crystal; symmetry; system; functional; remark; result
Al; Fm-3m; Ti-F pair (Ti on Al's site and F off-centre on a vacant Al site), 108-site supercell, 4.97 Å apart, on lattice sites 3.99 Å apart, sharing no host neighbours, F beside 3 Al; r²SCAN; -; "closest F-Al contact 1.94 Å; off-center displacement of F 1.53 Å"
interstitial F at the Σ5 (210)[001] symmetric tilt grain boundary in CsCl-type NiAl; -; 5.45 solute atoms per nm²; r²SCAN; the solute changed the boundary's structure; "min. F-Al interatomic distance, d_min 1.92 Å; q_Bader(F solute) -1.05 e; expansion normal to the boundary relative to the clean boundary 0.59 Å"